Computed values

tantalum-doped WS2 with a dopant concentration of 10^20.7 cm⁻³, grown at 900 °C and anion share 0.6 by VASP (PBEsol with hybrid band edges) (remark: in holes, at the solubility limit) => log10 of the doping limit per cm³ 19.92
ErCuH (R-3m) by r²SCAN (remark: 4f moments left out) => net moment 0.00 μB per atom
YSn2 (Cmcm) by PBE => density 6.80 g/cm³, energy above competing phases -15 meV/atom, cohesive energy 4.12 eV/atom, states at Fermi level 0.45 per eV per atom
Si: the Si(001) surface with 1 C and 2 H added, and 2 Si removed, structure 804fb5 by our DFT code (PBEsol) => energy from the start 0.31 eV
SrCeN2 (#166) by r²SCAN => net moment 0.00 μB per atom
ThIrP(112) slab (#109) by r²SCAN => adsorption energy of whole CH4 in r2SCAN -0.22 eV, energy of CH4's fragments side by side in r2SCAN -0.56 eV
RaSrO2 (#129) by r²SCAN => volume 20.5 Å³ per atom
calculated CF2(CN)2 structure by VASP (PBE-MBD) => lattice energy 37.2 kJ/mol, molar volume 66.3 cm³/mol